Crystal & Case & Functional & Remark & Result \\
\hline
*NH3 → *NH2 + *H on CH2CHCH2*-precovered Ru(0001), 2.9 CH2CHCH2* nm⁻² & supercell area of 1.02 nm² & optB88-vdW//rev-vdW-DF2 & not checked against measurements & ΔE_rxn (species adsorbed separately) -0.37 eV \\
surface step Al(Me-amd)(C2H5)* → Al(C2H5)* + Me-amd* on the Al/Ru-terminated RuAl(110) surface & Me-amd: N,N'-dimethylacetamidinate & rev-vdW-DF2 & this method puts whole depositions too far uphill & ΔE_rxn (species adsorbed separately) -0.02 eV \\
the reaction Ir(EtCp)(cod)* → Ir(EtCp)* + cod* on Ir(100) & cod: 1,5-cyclooctadiene & r2SCAN+rVV10//rev-vdW-DF2 & this method puts whole depositions too far uphill & ΔE_rxn (species adsorbed separately) -3.83 eV \\
reaction [CH3][N]1[SiH]2[N]([CH3])[C]12[CH3]* → cyclo[C(CH3)(NCH3)N(CH3)SiH]* on Ni(111) & - & r2SCAN+rVV10//rev-vdW-DF2 & not checked against measurements & ΔE_rxn (species adsorbed separately) 0.85 eV \\
Langmuir–Hinshelwood step H2O* + I* → HI* + OH* on the (110) surface of Mo precovered with 6.2 I per nm² & supercell area of 1.12 nm² & optB88-vdW//rev-vdW-DF2 & not checked against measurements & ΔE_rxn (species adsorbed separately) 0.98 eV \\
(111)-oriented germanium in which every top surface atom carries one H atom & etch step (*Ge)Ge(OH)3 + HF(g) → *GeH + GeF(OH)3(g) (HF breaking the last Ge-Ge back bond; once the site has reacted with 2 H2O), cell area 1.25 nm² & RPBE//r2SCAN+rVV10 & not checked against measurements; may include the relief of strain in an etched pit & ΣE(isolated products) − ΣE(isolated reactants) -0.87 eV; adsorbed product complex energy with respect to the isolated reactants -0.57 eV; desorption energy E_des of the volatile product -0.29 eV \\
reaction Al(iPr-amd)Cl* → AlCl* + iPr-amd* on Al/Cu-terminated θ-CuAl2(101) & iPr-amd: N,N'-diisopropylacetamidinate & optB88-vdW//rev-vdW-DF2 & this method puts whole depositions too far uphill & ΔE_rxn (species adsorbed separately) 0.51 eV \\
ZrO2 glass & reaction Zr-O + H2S → Zr-SH + H-O of one molecule with one Zr-O bond, a single typical 2.04 Å bond between the attacked Zr (bound to 6 O) and the leaving O (bound to 3 Zr, angles to the bond 106° and 142°) & rev-vdW-DF2 on r2SCAN+rVV10 geometries & the same calculation in r2SCAN+rVV10 missed its lab check on reaction energies; a learned potential made the glass; other bonds change too; the search is unsure in glasses with a metal; the attacked bond doesn't fully break & energy of reaction from the separated gas molecule and glass, negative when energetically favored 1.55 eV \\
fragmentation of surface-bound SiI3CH3 into surface-bound CH3 and SiI3 on the silicon-terminated (10-11) face of MoSi2 in its hexagonal form & - & optB88-vdW//rev-vdW-DF2 & not checked against measurements; the surface itself rearranges; an adsorbate has partly split & ΔE_rxn (species adsorbed separately) -0.75 eV \\
unpassivated GaAs(110) surface & etch step ClF3(g) → ClF (on 1 As) + 2 F (each on 1 Ga) (ClF3 breaking its Cl-F bond), cell area 1.35 nm² & RPBE//r2SCAN+rVV10 & not checked against measurements; a lower product lies off this path & E(product) − E(separated reactants) -3.19 eV \\